PBE0-D3(BJ) run on gas-phase reaction LaCl2(NEt2) → LaCl2 + NEt2 (remark: not checked against measurements) finished: bond dissociation enthalpy, ΔH_298 = 354.8 kJ mol⁻¹, entropy of reaction, ΔS_rxn (T = 298 K, P = 1 bar) = 169 J/(mol K)
PBE0-D3(BJ) run on the gas-phase reaction SiF3(O2CH) → SiF3 + O2CH (remark: not checked against measurements) finished: bond dissociation enthalpy, ΔH_298 = 491.2 kJ mol⁻¹, entropy of reaction, ΔS_rxn (T = 298 K, P = 1 bar) = 174 J/(mol K)
ωB97M-V//PBE0-D3(BJ) run on gas-phase reaction Mo(nPr)F5 → MoF5 + nPr finished: bond dissociation enthalpy, ΔH_298 = 100.2 kJ mol⁻¹, Δ_rG (298 K, 1 bar) = 39 kJ mol⁻¹, Δ_rG (500 K, 1 bar) = -3 kJ mol⁻¹, Δ_rG (700 K, 1 bar) = -45 kJ mol⁻¹
PBE0-D3(BJ) run on gas-phase reaction AgCl(thf) → AgCl + THF, thf: tetrahydrofuran (remark: not checked against measurements) finished: bond dissociation enthalpy, ΔH_298 = 91.0 kJ mol⁻¹, entropy of reaction, ΔS_rxn (T = 298 K, P = 1 bar) = 140 J/(mol K)
ωB97M(2)//PBE0-D3(BJ) run on gas-phase reaction AlH2(NCO) → AlH2 + NCO (remark: not checked against measurements) finished: bond dissociation enthalpy, ΔH_298 = 524.3 kJ mol⁻¹
PBE0-D3(BJ) run on gas-phase reaction GaCpCl2 → GaCl2 + Cp (remark: not checked against measurements) finished: bond dissociation enthalpy, ΔH_298 = 254.0 kJ mol⁻¹, entropy of reaction, ΔS_rxn (T = 298 K, P = 1 bar) = 190 J/(mol K)
CCSD(T)//PBE0-D3(BJ) run on gas-phase reaction WF5 → WF4 + F finished: bond dissociation enthalpy, ΔH_298 = 437.4 kJ mol⁻¹
ωB97M(2)//PBE0-D3(BJ) run on gas-phase reaction BMe2(CH2SiMe3) → BMe2 + CH2SiMe3 (remark: not checked against measurements) finished: bond dissociation enthalpy, ΔH_298 = 446.1 kJ mol⁻¹
PBE0-D3(BJ) run on the gas-phase reaction Sn(NH2)2(NMe2)2 → Sn(NH2)(NMe2)2 + NH2 (remark: not checked against measurements) finished: bond dissociation enthalpy, ΔH_298 = 277.0 kJ mol⁻¹, entropy of reaction, ΔS_rxn (T = 298 K, P = 1 bar) = 166 J/(mol K)
r2SCAN-D4//PBE0-D3(BJ) run on gas-phase reaction GaPhCl2 → GaCl2 + Ph (remark: not checked against measurements) finished: bond dissociation enthalpy, ΔH_298 = 331.4 kJ mol⁻¹
CCSD(T)//PBE0-D3(BJ) run on gas-phase reaction Ti(C5Me5)(NH2)3 → Ti(C5Me5)(NH2)2 + NH2 (remark: not checked against measurements) finished: bond dissociation enthalpy, ΔH_298 = 333.2 kJ mol⁻¹
ωB97M(2)//PBE0-D3(BJ) run on gas-phase reaction SiMe2F2 → SiMe2F + F finished: bond dissociation enthalpy, ΔH_298 = 679.4 kJ mol⁻¹
r2SCAN-D4//PBE0-D3(BJ) run on gas-phase reaction GeMe3(vinyl) → GeMe3 + vinyl (remark: not checked against measurements) finished: bond dissociation enthalpy, ΔH_298 = 341.5 kJ mol⁻¹
PBE0-D3(BJ) run on gas-phase reaction NbCl4I → NbCl4 + I (remark: not checked against measurements) finished: bond dissociation enthalpy, ΔH_298 = 143.5 kJ mol⁻¹, entropy of reaction, ΔS_rxn (T = 298 K, P = 1 bar) = 138 J/(mol K)
PBE0-D3(BJ) run on gas-phase reaction InMe2(OtBu) → InMe(OtBu) + Me (remark: not checked against measurements) finished: bond dissociation enthalpy, ΔH_298 = 248.0 kJ mol⁻¹, entropy of reaction, ΔS_rxn (T = 298 K, P = 1 bar) = 154 J/(mol K)
CCSD(T)//PBE0-D3(BJ) run on gas-phase reaction Zr(NMe2)2(OH)2 → Zr(NMe2)2(OH) + OH (remark: not checked against measurements) finished: bond dissociation enthalpy, ΔH_298 = 521.1 kJ mol⁻¹
CCSD(T)//PBE0-D3(BJ) run on gas-phase reaction GeFCl3 → GeFCl2 + Cl finished: bond dissociation enthalpy, ΔH_298 = 380.3 kJ mol⁻¹
PBE0-D3(BJ) run on gas-phase reaction Ba(Me-amd)2 → Ba(Me-amd) + Me-amd, Me-amd: N,N'-dimethylacetamidinato (remark: not checked against measurements) finished: bond dissociation enthalpy, ΔH_298 = 356.8 kJ mol⁻¹, entropy of reaction, ΔS_rxn (T = 298 K, P = 1 bar) = 179 J/(mol K)
PBE0-D3(BJ) run on the gas-phase reaction Fe(dmbd)(CO)3 → Fe(dmbd)(CO)2 + CO, dmbd: 2,3-dimethylbutadiene (remark: this method missed its lab check; a ground state's spin is unsure) finished: bond dissociation enthalpy, ΔH_298 = 182.5 kJ mol⁻¹, entropy of reaction, ΔS_rxn (T = 298 K, P = 1 bar) = 184 J/(mol K)
PBE0-D3(BJ) run on gas-phase reaction Nb(iPr)F4 → NbF4 + iPr (remark: not checked against measurements) finished: bond dissociation enthalpy, ΔH_298 = 198.3 kJ mol⁻¹, entropy of reaction, ΔS_rxn (T = 298 K, P = 1 bar) = 185 J/(mol K)
PBE0-D3(BJ) run on gas-phase reaction BaF2 → BaF + F (remark: not checked against measurements) finished: bond dissociation enthalpy, ΔH_298 = 573.1 kJ mol⁻¹, entropy of reaction, ΔS_rxn (T = 298 K, P = 1 bar) = 111 J/(mol K)
CCSD(T)//PBE0-D3(BJ) run on gas-phase reaction InMe2(NEtMe) → InMe2 + NEtMe (remark: not checked against measurements) finished: bond dissociation enthalpy, ΔH_298 = 270.9 kJ mol⁻¹
ωB97M-V//PBE0-D3(BJ) run on gas-phase reaction TaCl4I → TaCl4 + I (remark: unsure, as CCSD(T) disagrees) finished: bond dissociation enthalpy, ΔH_298 = 179.8 kJ mol⁻¹, Δ_rG (298 K, 1 bar) = 139 kJ mol⁻¹, Δ_rG (500 K, 1 bar) = 111 kJ mol⁻¹, Δ_rG (700 K, 1 bar) = 83 kJ mol⁻¹
r2SCAN-D4//PBE0-D3(BJ) run on gas-phase reaction Sn(GeH3)Cl3 → SnCl3 + GeH3 finished: bond dissociation enthalpy, ΔH_298 = 238.8 kJ mol⁻¹
r2SCAN-D4//PBE0-D3(BJ) run on gas-phase reaction AuCl(PH3) → AuCl + PH3 (remark: this method missed its lab check) finished: bond dissociation enthalpy, ΔH_298 = 251.6 kJ mol⁻¹
CCSD(T)//PBE0-D3(BJ) run on gas-phase reaction MgEtCl → MgCl + Et (remark: not checked against measurements) finished: bond dissociation enthalpy, ΔH_298 = 238.4 kJ mol⁻¹
r2SCAN-D4//PBE0-D3(BJ) run on gas-phase reaction GeF4(py) → GeF4 + pyridine, py: pyridine (remark: not checked against measurements) finished: bond dissociation enthalpy, ΔH_298 = 82.2 kJ mol⁻¹
ωB97M(2)//PBE0-D3(BJ) run on gas-phase reaction BCl2(hmds) → BCl2 + hmds, hmds: bis(trimethylsilyl)amido (remark: not checked against measurements) finished: bond dissociation enthalpy, ΔH_298 = 556.1 kJ mol⁻¹
PBE0-D3(BJ) run on the gas-phase reaction Ti(SiCl3)Cl3 → TiCl3 + SiCl3 (remark: not checked against measurements) finished: bond dissociation enthalpy, ΔH_298 = 161.9 kJ mol⁻¹, entropy of reaction, ΔS_rxn (T = 298 K, P = 1 bar) = 182 J/(mol K)
r2SCAN-D4//PBE0-D3(BJ) run on gas-phase reaction Ti(NMe2)3(NEt2) → Ti(NMe2)3 + NEt2 (remark: not checked against measurements) finished: bond dissociation enthalpy, ΔH_298 = 317.6 kJ mol⁻¹
r2SCAN-D4//PBE0-D3(BJ) run on the gas-phase reaction Zn(thd)2 → Zn(thd) + thd, thd: 2,2,6,6-tetramethyl-3,5-heptanedionato (remark: not checked against measurements) finished: bond dissociation enthalpy, ΔH_298 = 414.9 kJ mol⁻¹
ωB97M-V//PBE0-D3(BJ) run on gas-phase reaction ZnCl2(NH2Me) → ZnCl2 + MeNH2 (remark: not checked against measurements) finished: bond dissociation enthalpy, ΔH_298 = 94.1 kJ mol⁻¹, Δ_rG (298 K, 1 bar) = 58 kJ mol⁻¹, Δ_rG (500 K, 1 bar) = 31 kJ mol⁻¹, Δ_rG (700 K, 1 bar) = 5 kJ mol⁻¹